{"compound": "Ti2WMoAl12", "space_group": "I4/mmm", "system": "neutral Ti vacancy (VTi), 32-atom cell", "method": "revTPSS", "density of states within about 0.4 eV of the Fermi level [states/eV per atom]": 0.384}